DFT results

* B2K3MnO6 [Pnnm]: r2SCAN largest atomic spin magnetic moment 3.680 μB
* Fe5CuSe6 [R-3]: MACE-MPA-0 (machine-learned potential) (remark: without LO-TO splitting) highest Γ-point phonon frequency 161 cm^-1
* LiFeTaO4 [P4122]: r2SCAN net magnetic moment μ 0.00 μB/atom
* Ag3Co3Sn2 [P4mm]: PBEsol crystal density 9.972 g/cc, avg. NN distance rNN 2.613 Å, a-axis lattice constant 4.020 Å, cell parameter along the c axis 7.603 Å, average distance from the Co site to its first coordination shell 2.697 Å
* GaO3Y [P3m1]: MACE-MPA-0+D3(BJ) (machine-learned potential) (remark: without LO-TO splitting) highest Γ-point phonon frequency 658 cm^-1
* potassium chromite [C2/m]: PBEsol (remark: doubtful) electron effective mass 2.18 m_e
* IrMoSi4Ti2 [Pm], -4.5% equibiaxial strain in (001): PET-MAD-S 1.6 (machine-learned potential) mean atomic volume 14.0 Å^3/atom
* RuW [Fd-3m]: PBE E_f 0.14 eV atom⁻¹